Calculated properties

zinc blende CdS, Si interstitial
functional: DD-RSH-CAM
remark: the guest may have taken a host atom's site
distance from the Si atom to its nearest neighbour, S (charge +4): 2.15 Å
distance from the Si atom to its nearest neighbour, S (charge +2): 2.19 Å